Simulation summary

a-In–Ga–Zn–O with cation ratio In:Ga:Zn = 2:1:1, In atom (bonded to 6 O; 3.50 Å from the defect) at an O vacancy holding one H (charge +1; as H on metal; the missing O was bonded to 1 In, 1 Ga and 2 Zn; nearest metals In at 1.9 Å, Zn at 2.0 Å, Zn at 2.1 Å, Ga at 2.2 Å and Ga at 3.6 Å) by LAK on r2SCAN geometries (remark: such values missed their lab check, which had only other elements; a learned potential made the glass) => C_Q(¹¹⁵In) -342 MHz
amorphous In-Ga-Zn oxide (In:Ga:Zn = 1:2:1), In atom (bonded to 5 O at 2.05 to 2.18 Å), defect-free, quenched sample 4 by r2SCAN meta-GGA (remark: such values missed their lab check, which had only other elements; a learned potential made the glass; the sign means little, as η is near 1) => C_Q(¹¹⁵In) -104 MHz, quadrupolar asymmetry 0.93
a-InGaZnO$_4$ (cooling rate 3 K/ps), In atom (neighbours O at 2.13, 2.15, 2.17, 2.25 and 2.38 Å; H at 1.92 Å; nearest metal Ga at 3.14 Å; 1.92 Å from the defect) at an O vacancy holding two H (charge +2; as one H on metal and a hydroxyl; the missing O was bonded to 3 In and 1 Zn; nearest metals In at 2.1 Å, In at 2.1 Å, In at 2.6 Å, Zn at 2.7 Å and Ga at 3.2 Å) by LAK on r2SCAN geometries (remark: such values missed their lab check, which had only other elements; a learned potential made the glass) => C_Q(¹¹⁵In) 181 MHz, quadrupolar asymmetry 0.70
a-In–Ga–Zn–O with cation ratio In:Ga:Zn = 4:1:1, In atom (bonded to 5 O; 3.45 Å from the defect) at an O vacancy (charge +2; the missing O was bonded to 3 In and 1 Zn; nearest metals Zn at 2.1 Å, In at 2.4 Å, In at 2.7 Å, In at 2.8 Å and Ga at 3.2 Å) by LAK on r2SCAN geometries (remark: such values missed their lab check, which had only other elements; a learned potential made the glass; includes a lasting rearrangement of the glass) => C_Q(¹¹⁵In) 217 MHz
amorphous In-Ga-Zn oxide (In:Ga:Zn = 10:1:1), In atom (bonded to 4 O; 3.87 Å from the defect) at interstitial H (charge -1; as H on metal; nearest metals In at 1.9 Å, In at 2.2 Å, In at 2.6 Å, In at 3.2 Å and In at 3.3 Å) by LAK on r2SCAN geometries (remark: such values missed their lab check, which had only other elements; a learned potential made the glass; usually not the lowest form at this charge) => C_Q(¹¹⁵In) 117 MHz
a-In–Ga–Zn–O with cation ratio In:Ga:Zn = 2:3:1, In atom (bonded to 6 O; 3.51 Å from the defect) at an O vacancy (charge 0; the missing O was bonded to 1 In and 2 Ga; nearest metals In at 1.4 Å, Ga at 2.0 Å, Ga at 2.5 Å, Zn at 3.5 Å and Ga at 3.5 Å) by HSE06 on r2SCAN geometries (remark: such values missed their lab check, which had only other elements; a learned potential made the glass) => C_Q(¹¹⁵In) 125 MHz
amorphous In2O3, In atom (bonded to 5 O at 2.08 to 2.23 Å) (the higher in coupling of 2 such), defect-free, quenched sample 4 by LAK on r2SCAN geometries (remark: such values missed their lab check, which had only other elements; a learned potential made the glass) => C_Q(¹¹⁵In) 68 MHz
amorphous indium zinc oxide with an atomic In:Zn ratio of 1:1, In atom (bonded to 5 O; to 4 O without the defect; 3.93 Å from the defect) at an O vacancy holding one H (charge -1; as H on metal; the missing O was bonded to 2 In and 1 Zn; nearest metals In at 1.9 Å, Zn at 2.1 Å, In at 2.2 Å, In at 3.2 Å and Zn at 3.6 Å) by r2SCAN meta-GGA (remark: such values missed their lab check, which had only other elements; a learned potential made the glass; the structure isn't a minimum in HSE06; it may ionize in a larger cell; metals trap two of the electrons, and in HSE06 such forms are almost never as stable as charge +1) => C_Q(¹¹⁵In) -303 MHz, quadrupolar asymmetry 0.33
amorphous In-Zn oxide (In:Zn = 1:2), In atom (bonded to 6 O; 3.93 Å from the defect) at an O vacancy holding one H (charge -1; as H on metal; the missing O was bonded to 1 In and 3 Zn; nearest metals In at 1.9 Å, Zn at 1.9 Å, Zn at 2.3 Å, Zn at 2.4 Å and Zn at 3.6 Å) by LAK on r2SCAN geometries (remark: such values missed their lab check, which had only other elements; a learned potential made the glass; it may ionize in a larger cell; metals trap two of the electrons, and in HSE06 such forms are almost never as stable as charge +1) => C_Q(¹¹⁵In) -216 MHz
a-In–Ga–Zn–O with cation ratio In:Ga:Zn = 2:2:1, In atom (bonded to 5 O at 2.05 to 2.24 Å), defect-free, melt-quenched sample 2 by r2SCAN meta-GGA (remark: such values missed their lab check, which had only other elements; a learned potential made the glass; the sign means little, as η is near 1) => C_Q(¹¹⁵In) -154 MHz, quadrupolar asymmetry 0.93
amorphous In-Ga-Zn oxide (In:Ga:Zn = 1:1:2), In atom (bonded to 3 O and 1 H; to 4 O without the defect; 1.80 Å from the defect) at an O vacancy holding two H (charge +2; as one H on metal and a hydroxyl; the missing O was bonded to 1 In, 1 Ga and 2 Zn; nearest metals In at 2.0 Å, Zn at 2.2 Å, Zn at 2.4 Å, Ga at 2.6 Å and Zn at 3.5 Å) by HSE06 on r2SCAN geometries (remark: such values missed their lab check, which had only other elements; a learned potential made the glass; includes a lasting rearrangement of the glass; the sign means little, as η is near 1) => C_Q(¹¹⁵In) 119 MHz
a-In–Ga–Zn–O with cation ratio In:Ga:Zn = 4:2:3, In atom (bonded to 6 O at 2.02 to 2.39 Å), defect-free, melt-quenched sample 4 by r2SCAN with semicore states (remark: such values missed their lab check, which had only other elements; a learned potential made the glass) => C_Q(¹¹⁵In) 205 MHz
a-In–Ga–Zn–O with cation ratio In:Ga:Zn = 3:1:1, In atom (bonded to 5 O; 2.63 Å from the defect) at interstitial H (charge +1; as a hydroxyl; nearest metals In at 2.6 Å, In at 2.7 Å, Zn at 2.9 Å, In at 2.9 Å and In at 3.1 Å) by HSE06 on r2SCAN geometries (remark: such values missed their lab check, which had only other elements; a learned potential made the glass; the sign means little, as η is near 1) => C_Q(¹¹⁵In) 223 MHz
a-In–Ga–Zn–O with cation ratio In:Ga:Zn = 1:1:4, In atom (bonded to 6 O at 2.12 to 2.33 Å), defect-free, melt-quenched sample 2 by r2SCAN with semicore states (remark: such values missed their lab check, which had only other elements; a learned potential made the glass) => C_Q(¹¹⁵In) -161 MHz
a-In–Ga–Zn–O with cation ratio In:Ga:Zn = 1:3:2, In atom (bonded to 5 O; 2.77 Å from the defect) at interstitial H (charge -1; as a hydroxyl; nearest metals Zn at 2.3 Å, Ga at 2.4 Å, Ga at 2.4 Å, In at 2.8 Å and In at 3.2 Å) by r2SCAN meta-GGA (remark: such values missed their lab check, which had only other elements; a learned potential made the glass; metals trap two of the electrons, and in HSE06 such forms are almost never as stable as charge +1; includes a lasting rearrangement of the glass) => C_Q(¹¹⁵In) 163 MHz, quadrupolar asymmetry 0.36
a-In–Ga–Zn–O with cation ratio In:Ga:Zn = 2:1:3, In atom (bonded to 6 O at 2.09 to 2.39 Å), defect-free, melt-quenched sample 1 by r2SCAN meta-GGA (remark: such values missed their lab check, which had only other elements; a learned potential made the glass) => C_Q(¹¹⁵In) 111 MHz, quadrupolar asymmetry 0.88
a-In–Ga–Zn–O with cation ratio In:Ga:Zn = 3:1:2, In atom (bonded to 6 O at 2.11 to 2.47 Å), defect-free, melt-quenched sample 4 by LAK on r2SCAN geometries (remark: such values missed their lab check, which had only other elements; a learned potential made the glass) => C_Q(¹¹⁵In) 173 MHz
amorphous indium gallium oxide with an atomic In:Ga ratio of 3:1, In atom (bonded to 6 O; 3.83 Å from the defect) at an O vacancy (charge 0; the missing O was bonded to 4 In; nearest metals In at 1.8 Å, In at 2.2 Å, In at 2.3 Å, In at 2.4 Å and Ga at 3.6 Å) by r2SCAN meta-GGA (remark: such values missed their lab check, which had only other elements; a learned potential made the glass) => C_Q(¹¹⁵In) -112 MHz, quadrupolar asymmetry 0.68
a-In–Ga–Zn–O with cation ratio In:Ga:Zn = 2:1:2, In atom (bonded to 6 O; to 5 O without the defect; 3.17 Å from the defect) at interstitial H (charge -1; as H on metal; nearest metals Ga at 1.7 Å, In at 1.9 Å, In at 3.0 Å, Ga at 3.0 Å and In at 3.2 Å) by r2SCAN meta-GGA (remark: such values missed their lab check, which had only other elements; a learned potential made the glass; usually not the lowest form at this charge) => C_Q(¹¹⁵In) -242 MHz, quadrupolar asymmetry 0.62
amorphous In-Zn oxide (In:Zn = 2:1), In atom (bonded to 5 O at 2.10 to 2.28 Å), defect-free, quenched sample 2 by LAK on r2SCAN geometries (remark: such values missed their lab check, which had only other elements; a learned potential made the glass) => C_Q(¹¹⁵In) 299 MHz
a-In–Ga–Zn–O with cation ratio In:Ga:Zn = 5:1:3, In atom (bonded to 5 O at 2.04 to 2.20 Å), defect-free, melt-quenched sample 4 by r2SCAN with semicore states (remark: such values missed their lab check, which had only other elements; a learned potential made the glass) => C_Q(¹¹⁵In) 460 MHz
amorphous In-Ga-Zn oxide (In:Ga:Zn = 3:2:1), In atom (bonded to 6 O; 3.07 Å from the defect) at an O vacancy holding two H (charge +2; as one H on metal and a hydroxyl; the missing O was bonded to 2 In, 1 Ga and 1 Zn; nearest metals Ga at 1.9 Å, Zn at 2.4 Å, In at 2.7 Å, In at 3.0 Å and In at 3.7 Å) by r2SCAN meta-GGA (remark: such values missed their lab check, which had only other elements; a learned potential made the glass; the sign means little, as η is near 1) => C_Q(¹¹⁵In) 295 MHz, quadrupolar asymmetry 0.95
amorphous indium zinc oxide with an atomic In:Zn ratio of 1:3, In atom (bonded to 4 O; to 5 O without the defect; 2.28 Å from the defect) at an O vacancy (charge 0; the missing O was bonded to 2 In and 1 Zn; nearest metals Zn at 1.6 Å, In at 1.9 Å, In at 2.3 Å, Zn at 2.7 Å and Zn at 3.1 Å) by LAK on r2SCAN geometries (remark: such values missed their lab check, which had only other elements; a learned potential made the glass; it may ionize in a larger cell) => C_Q(¹¹⁵In) 315 MHz
amorphous indium gallium oxide with an atomic In:Ga ratio of 1:1, In atom (bonded to 5 O at 2.08 to 2.31 Å), defect-free, melt-quenched sample 2 by r2SCAN with semicore states (remark: such values missed their lab check, which had only other elements; a learned potential made the glass) => C_Q(¹¹⁵In) -165 MHz
amorphous In-Ga oxide (In:Ga = 2:1), In atom (bonded to 5 O; 3.19 Å from the defect) at interstitial H (charge +1; as a hydroxyl; nearest metals Ga at 2.4 Å, In at 2.7 Å, Ga at 2.8 Å, Ga at 3.0 Å and In at 3.2 Å) by LAK on r2SCAN geometries (remark: such values missed their lab check, which had only other elements; a learned potential made the glass) => C_Q(¹¹⁵In) -206 MHz
amorphous indium zinc oxide with an atomic In:Zn ratio of 5:1, In atom (bonded to 4 O at 2.07 to 2.13 Å), defect-free, melt-quenched sample 2 by HSE06 on r2SCAN geometries (remark: such values missed their lab check, which had only other elements; a learned potential made the glass) => C_Q(¹¹⁵In) 141 MHz